DFT results

crystal & space group & case & functional & remark & result \\
\hline
YSc$_2$InN$_4$ & I4/mmm, tetragonal & uniaxial [110] strain of -2.4% & DFT (PBEsol) & doubtful & orientationally averaged effective hole mass (harmonic average) 0.417 m_e \\
InBAl$_2$As$_4$ & Pm, monoclinic & - & PET-MAD-S 1.6 (machine-learned potential) & - & formation enthalpy -0.3 eV atom⁻¹ \\
Nb$_4$Co$_7$Cu & P2/m, monoclinic & +1.5% uniaxial deformation along [001], cell otherwise fixed & DFT (PBEsol) & - & calculated VBM–CBM gap 0.0 eV \\
Ir$_2$NbVO$_8$ & Pmmm, orthorhombic & - & SevenNet-0 (machine-learned potential) & without LO-TO splitting & highest-frequency Γ mode without LO–TO splitting 695 cm^-1 \\